DFT results

With r²SCAN, we obtain for MgCr2V2S8 [Imm2] a modulus of elasticity in shear of 26.9 GPa, a modulus of elasticity of 71.1 GPa, a Poisson ratio (ν) of 0.32, a theoretical density of 3.31 g/cm³, a bulk modulus under hydrostatic loading of 66.5 GPa and a universal elastic anisotropy index of 0.55.